Q: What does r²SCAN give for BaSr2Si3O9 [P-1]?
A: The elastic tensor component C24 is 7.8 GPa, the elastic tensor component C25 is -2.1 GPa, the elastic tensor component C26 is -5.5 GPa, the elastic tensor component C34 is 9.3 GPa, the elastic tensor component C35 is -2.4 GPa and the elastic tensor component C36 is -1.1 GPa.

Q: What does r²SCAN give for Yb2Zn(SO4)2(TeO3)2 [P-1]?
A: The elastic tensor component C45 is -1.4 GPa, the elastic tensor component C46 is -5.8 GPa and the elastic tensor component C56 is -0.3 GPa.

Task: estimate the r²SCAN result for Hf2Ni2Ir4B [I4/mmm].
Answer: elastic tensor component C11 456 GPa, elastic tensor component C12 154 GPa, elastic tensor component C13 187 GPa, elastic tensor component C33 384 GPa, elastic tensor component C44 104 GPa and elastic tensor component C66 99.1 GPa

Task: estimate the r²SCAN result for Zr4Ga3 [P6/mmm].
Answer: elastic tensor component C11 238 GPa, elastic tensor component C12 46.5 GPa, elastic tensor component C13 59.7 GPa, elastic tensor component C33 235 GPa and elastic tensor component C44 83.4 GPa

Q: What does r²SCAN+rVV10 give for BaLaAuTe3 [Cmcm]?
A: The elastic tensor component C11 is 79.3 GPa, the elastic tensor component C12 is 31.0 GPa, the elastic tensor component C13 is 17.0 GPa, the elastic tensor component C22 is 53.4 GPa, the elastic tensor component C23 is 26.8 GPa and the elastic tensor component C33 is 70.3 GPa.

Task: estimate the r²SCAN+U result for KNaV4O9·2H2O [C2/c].
Answer: elastic tensor component C44 23.7 GPa, elastic tensor component C55 33.0 GPa, elastic tensor component C66 10.5 GPa, elastic tensor component C15 -18.0 GPa, elastic tensor component C25 -0.9 GPa and elastic tensor component C35 12.1 GPa

Q: What does r²SCAN+rVV10 give for Cd3TeS2 [Fdd2]?
A: The elastic tensor component C11 is 79.0 GPa, the elastic tensor component C12 is 35.0 GPa, the elastic tensor component C13 is 49.2 GPa, the elastic tensor component C22 is 80.0 GPa, the elastic tensor component C23 is 49.2 GPa and the elastic tensor component C33 is 65.9 GPa.

Q: What does r²SCAN+rVV10 give for C16H20N4O4 [P-1]?
A: The elastic tensor component C24 is -2.4 GPa, the elastic tensor component C25 is -5.0 GPa, the elastic tensor component C26 is -2.0 GPa, the elastic tensor component C34 is -5.3 GPa, the elastic tensor component C35 is -9.1 GPa and the elastic tensor component C36 is 2.8 GPa.

Task: estimate the r²SCAN result for Ca2Au3Zn [Cm].
Answer: elastic tensor component C46 2.0 GPa

Task: estimate the r²SCAN result for Ti3Co4As4 [Pm].
Answer: elastic tensor component C46 -2.0 GPa

Task: estimate the r²SCAN result for Mg6IrPt5 [P2/m].
Answer: elastic tensor component C46 6.6 GPa

Q: What does r²SCAN+rVV10 give for Cs3Ba2US6 [C2/m]?
A: The elastic tensor component C11 is 63.1 GPa, the elastic tensor component C12 is 22.6 GPa, the elastic tensor component C13 is 20.8 GPa, the elastic tensor component C22 is 60.8 GPa, the elastic tensor component C23 is 18.7 GPa and the elastic tensor component C33 is 55.2 GPa.